DFT results

| crystal | space group | theory | remark | result | experiment |
|---|---|---|---|---|---|
| monoclinic Eu₂VO₄ | C2/m, No. 12 | r²SCAN+U | - | crystal density 7.70 g/cm^3 | - |
| Ca12Pd6Bi | Im-3 | DFT-r2SCAN | - | crystal density 4.04 g/cm^3 | - |
| Sr2Ag3In4Ga | P-4m2 | DFT-r2SCAN | - | crystal density 6.77 g/cm^3 | - |
| hexagonal ScRh₆Sn₄ | P-6m2, No. 187 | DFT-r2SCAN | - | crystal density 9.66 g/cm^3 | - |
| tetragonal Ba₃IrO₆ | P4/mnc, No. 128 | DFT-r2SCAN | - | crystal density 6.92 g/cm^3 | - |
| Sr2AgSn | Fm-3m | DFT-r2SCAN | elastically unstable | crystal density 5.32 g/cm^3 | - |
| orthorhombic MgIn₆Sn₅ | Cmmm, No. 65 | DFT-r2SCAN | - | crystal density 6.90 g/cm^3 | - |
| AgVO2(SeO3) | Pbcm | DFT-r2SCAN | - | crystal density 4.83 g/cm^3 | - |
| YbAtF | P4/nmm | r²SCAN+rVV10 | - | crystal density 8.80 g/cm^3; spin-orbit-corrected formation energy per atom -2.680 eV atom⁻¹ | - |
| tetragonal C₂H₁₂N₆O₈S₂Zn | I-42d, No. 122 | r²SCAN+rVV10 | - | crystal density 2.01 g/cm^3 | - |
| orthorhombic Sc₃TaO₇ | C222₁, No. 20 | DFT-r2SCAN | - | crystal density 5.55 g/cm^3 | - |
| monoclinic CoHC₅O₄ | C2/m, No. 12 | DFT-r2SCAN | - | crystal density 2.80 g/cm^3 | - |
| orthorhombic InGaP₂S₈ | P222, No. 16 | r²SCAN+rVV10 | elastically unstable | crystal density 2.58 g/cm^3 | - |
| tetragonal Cr₂Mn₃Al | P4/mmm, No. 123 | DFT-r2SCAN | elastically unstable | crystal density 5.75 g/cm^3 | - |
| Zr4ZnC2Sb | P-6m2 | DFT-r2SCAN | - | crystal density 6.83 g/cm^3 | - |
| orthorhombic C₁₃H₉CoNO₅ | Imma, No. 74 | r²SCAN+rVV10 | - | crystal density 1.71 g/cm^3 | - |
| hexagonal K₄P₂O₇ | P6₃/mmc, No. 194 | DFT-r2SCAN | - | crystal density 2.43 g/cm^3 | K4P2O7 (phase not stated): density = 2.33 g/cm³ |
| tetragonal La₂CuAu₃Sn₄ | P-4m2, No. 115 | DFT-r2SCAN | - | crystal density 9.80 g/cm^3 | - |
| tetragonal Cr₃Ru | P4/mmm, No. 123 | DFT-r2SCAN | - | crystal density 8.23 g/cm^3 | - |
| monoclinic Ba₅Mg | C2/m, No. 12 | DFT-r2SCAN | - | crystal density 3.34 g/cm^3 | - |
| tetragonal GaCrTiO₆ | P4₂nm, No. 102 | r²SCAN+U | - | crystal density 4.96 g/cm^3 | - |
| C33H34BLiN2O6 | P1 | r²SCAN+rVV10 | - | crystal density 1.35 g/cm^3 | - |
| trigonal Cs₂Ce₂SeS₃ | P3m1, No. 156 | r²SCAN+rVV10 | - | crystal density 4.65 g/cm^3 | - |
| tetragonal ZrTiBi | P4/nmm, No. 129 | DFT-r2SCAN | - | crystal density 8.85 g/cm^3 | - |
| tetragonal Ba₄MgZn | P4/mmm, No. 123 | DFT-r2SCAN | - | crystal density 3.75 g/cm^3 | - |
| hexagonal Y₅In₃ | P6₃/mcm, No. 193 | DFT-r2SCAN | - | crystal density 5.56 g/cm^3 | - |
| tetragonal Fe₂CrAl | P4/mmm, No. 123 | DFT-r2SCAN | - | crystal density 6.59 g/cm^3 | - |
| monoclinic Sc₂HfZn₈ | C2/m, No. 12 | DFT-r2SCAN | - | crystal density 7.40 g/cm^3 | - |
| monoclinic Sr₈NiPd₂ | C2/m, No. 12 | r²SCAN+rVV10 | - | crystal density 3.58 g/cm^3 | - |
| Sr2Pd3GaSb4 | P-4m2 | DFT-r2SCAN | - | crystal density 7.25 g/cm^3 | - |
| tetragonal Ca(AsF₆)₂ | I-42d, No. 122 | DFT-r2SCAN | - | crystal density 2.94 g/cm^3 | - |
| Ba2PdAu3Sb4 | P-4m2 | r²SCAN+rVV10 | - | crystal density 9.39 g/cm^3 | - |